Computed values

r2SCAN+U run on F4MnV (P21/c) finished: mean local plus induced spin moment per Mn atom = 5 μB, mean local plus induced spin moment per V atom = 3 μB
r2SCAN+U run on MnO6SbV (Pbcn) finished: mean local plus induced spin moment per Mn atom = 5 μB
r2SCAN+U+rVV10 run on I8Na6Ti (R-3m) finished: mean local plus induced spin moment per Ti atom = 2 μB
r²SCAN run on CdHg2Ti (P4/mmm) finished: mean local plus induced spin moment per Ti atom = 1.5 μB